potassium sodium thallium chloride KNaTl₂Cl₄ (space group P2/m) by r2SCAN -> Cl-site bond length averaged over the 6 nearest neighbours 3.110 Å